DFT results

With transition-state theory on r2SCAN+rVV10, we obtain for the reaction H2 → H* + H* (on the surface's metal atoms) on bare tetragonal W2N(001), of the β-Mo2N type (1.46 nm² cell, gas at 10 Pa) (remark: this method missed its lab check on barriers; the slab has a lower form) a decadic logarithm of the reverse reaction rate constant, k in s⁻¹, at 250 °C of 7.7 and a decadic logarithm of the reaction probability per incident molecule at 250 °C of 0.0.

With scalar-relativistic Hartree-Fock, we obtain for an isolated pair of neutral C and Cs atoms (lowest electronic state found, head-on collision, by centre-of-mass energy) (remark: not checked against measurements) a distance of closest approach at 1 eV of 2.024 Å, a distance of closest approach at 3 eV of 1.842 Å, a distance of closest approach at 10 eV of 1.488 Å, a distance of closest approach at 30 eV of 1.213 Å, a distance of closest approach at 100 eV of 0.927 Å and a distance of closest approach at 300 eV of 0.667 Å.

Calculations on substitutional N on the O site in amorphous In-Ga-O (In:Ga = 2:1) (on O site, pre-defect bond distances to Ga/In/In = 1.85/2.07/2.11 Å) with HISS (remark: a learned potential made the glass; not checked against measurements, and a related check on crystals missed; a single hole may be bound too weakly; one site in one model; may include the glass's own relaxation) yield a (1+/0) donor level below the conduction band of 1.83 eV, a (0/1-) acceptor level below the conduction band of 0.79 eV, a (1+/0) donor level above the valence band of 1.64 eV and a (0/1-) acceptor level above the valence band of 2.68 eV.

With scalar-relativistic CCSD(T), we obtain for a neutral In atom interacting with a neutral Te atom in vacuum (lowest-energy electronic solution found, head-on encounter, energy as ECM) (remark: not checked against measurements) a distance of closest approach at 1 eV of 2.033 Å, a distance of closest approach at 3 eV of 1.940 Å, a distance of closest approach at 10 eV of 1.757 Å, a distance of closest approach at 30 eV of 1.523 Å, a distance of closest approach at 100 eV of 1.242 Å and a distance of closest approach at 300 eV of 0.997 Å.

Calculations on Ga replacing Al (Ga_Al) in ScAl7N8 [Cm, monoclinic] (ordered-alloy cell, site 2a, N coordination number 4, mean distance to these N atoms 1.91 Å, with elemental reference states as the atomic chemical potentials) with rev-vdW-DF2 with HSE06 band edges (remark: not checked against measurements) yield a formation energy (EF = Eg/2) of 1.96 eV and a thermodynamically stable charge state at EF = E_VBM + Eg/2 of 0.00 e.

With LDA, we obtain for polar orthorhombic Hf0.5Zr0.5O2 (space group 29) with cation-site Ga at 6.25% and compensating O vacancies on 1.56% of the O sublattice (stress-free, one Hf15Zr15Ga2O63 SQS, homogeneous ferroelectric reversal, oxygen shifting across the cation planes via the Pbcm phase) (remark: the same calculation in r2SCAN+rVV10 missed its lab check; real films switch at far lower fields) an ideal coercive field from the steepest point of the switching energy profile, forward of 17.0 MV/cm and a backward-switching intrinsic Ec, from the steepest gradient of the energy–polarization path of 15.7 MV/cm.

Calculations on H at an interstitial site in amorphous In-Ga oxide (In:Ga = 1:5 at. ratio) (independent structural model 1 with 180 atoms) with DD-PBE0 + transition-state theory with r2SCAN prefactors (remark: a learned potential made the glass; the activation energy is too high, to judge by measurements) yield a trap-limited defect diffusivity at 100 °C as log10(D in cm²/s), EF at the CBM, trapping in charge state -1 of -22.2, a trap-limited defect diffusivity at 200 °C as log10(D in cm²/s), EF at the CBM, trapping in charge state -1 of -17.7, a trap-limited defect diffusivity at 300 °C as log10(D in cm²/s), EF at the CBM, trapping in charge state -1 of -14.8 and a trap-limited defect diffusivity at 400 °C as log10(D in cm²/s), EF at the CBM, trapping in charge state -1 of -12.8.

With PBE0-D3(BJ)//ωB97X-D3(BJ), we obtain for gaseous IrOBr (name: bromooxoiridium) (remark: not checked against measurements; a ground state's spin is unsure) an EA_adiab of 2.68 eV and an anion vertical detachment energy of 2.77 eV.

Calculations on S replacing O (S_O) in monoclinic HfO2 (3-fold Hf-coordinated O site, mean distance 2.08 Å, total magnetic moment 0 μB for q = +4 and 1 μB for q = +3, metastable configuration for q = +3) with r2SCAN (remark: it has rearranged away from the named sites; the same atoms are lower as another defect; one charge is never the lowest (negative U); the host also self-traps holes; such energies were too low in their lab check) yield an E_abs for hole photoemission to the valence band from q = +4 (vertical) of 3.00 eV.

Calculations on a Ga atom (with a share of the trapped electrons; neighbours O at 1.88, 1.90 and 1.91 Å; nearest metal Ga at 2.44 Å; 1.65 Å from the defect) at an O vacancy (charge 0; the missing O was bonded to 3 Ga; nearest metals Ga at 1.5 Å, Ga at 1.6 Å, Ga at 2.2 Å, Ga at 3.4 Å and Ga at 3.7 Å) in amorphous Ga-Zn oxide (Ga:Zn = 5:1) with r2SCAN (remark: not checked against measurements; a learned potential made the glass; with the core hole its sign may differ) yield a Ga 1s binding energy shift in the initial-state approximation, relative to the Ga mean in the pristine film of 0.07 eV and a Ga 1s BE shift (initial state only, same atom, defective minus pristine) of 0.08 eV.

With r2SCAN+rVV10, we obtain for the band of the Si-C stretch of CH3 bonded to Si (mixed with the wag of SiH2 bonded to C and Si; one mode per cell) at the reacting site after the step SiH3CH3(g) → SiH2CH3* + H* (at an adatom and the nearest rest atom (bare Si and bare Si)) on clean Si(111)-2×2 with adatoms (1.5 nm² cell) (remark: the product may have lower forms) an average length of the stretching bonds of 1.871 Å, a bond-parallel Cartesian force constant k∥ between the two bonded atoms of 14.2 eV/Å² and a proportion of the band due to the named motion of 61 %.

With r2SCAN, we obtain for tungsten at the (0001)/(0001) ruthenium–titanium coincidence interface (most stable site, 1 solute atom per 1.01 nm² of interface area, commensurate at 16:13 surface cells, rotation 13.9°, ε(Ti) = 2.2% and 2.2%) (remark: an idealized interface, with no sites tried inside the Ti) a r_min(W–Ru) measured from the solute of 2.64 Å, a Bader charge of the tungsten solute of 0.91 e, a Hirshfeld magnetic moment on the W solute atom of 0.00 Bohr magnetons and a Voronoi atomic volume of segregated W of 13.8 Å³.

Calculations on the reaction Cu(cyclo[CCHCHCHCH])(P(CH3)3)* → Cu(P(CH3)3)* + cyclo[CCHCHCHCH]* on Cu(111) with harmonic transition-state theory on RPBE//rev-vdW-DF2 yield a base-10 logarithm of the forward reaction rate constant in s⁻¹ at 200 °C of 6.6, a base-10 logarithm of the forward reaction rate constant in s⁻¹ at 300 °C of 7.9, a base-10 logarithm of the forward reaction rate constant in s⁻¹ at 400 °C of 8.8 and a lg(k_rev/s⁻¹) at 300 °C, site-normalised, unit coverages of 13.1.

With CCSD(T)//ωB97X-D3(BJ), we obtain for the gas-phase dissociative ionization e⁻ + ScH(NHMe)2 → Sc(NHMe)2⁺ + H + 2 e⁻ (remark: not checked against measurements) a reaction threshold energy from thermochemistry at 0 K of 8.78 eV.

With ωB97M-V//r2SCAN+rVV10, we obtain for TiCl4 adsorbed on fluorinated α-Al2O3(1-102), with 8.2 terminal F and 8.2 bridging F per nm² (coverage 0.82 per nm², intact) (remark: not checked against measurements; the surface is metastable, as it has a lower form; at best metastable, as a reacted form is lower in r2SCAN+rVV10; a bond of the surface opens) an adsorption energy, defined as E(adsorbate/surface) − E(surface) − E(free adsorbate) of -1.65 eV.

Calculations on Hf0.5Zr0.5O2:Ce (Pca2₁, Ce on 25% of cation sites) (fully relaxed, one Hf12Zr12Ce8O64 special quasirandom structure (SQS), single-domain, x_1 along the long axis and x_3 along P, with P referenced to fluorite) with LDA (remark: not checked against measurements; the polar phase is strongly distorted) yield an elastic constant C11 of 346 GPa, an elastic constant C22 of 403 GPa, an elastic constant C33 of 405 GPa, an elastic constant C23 of 160 GPa, an elastic constant C13 of 141 GPa and an elastic constant C12 of 152 GPa.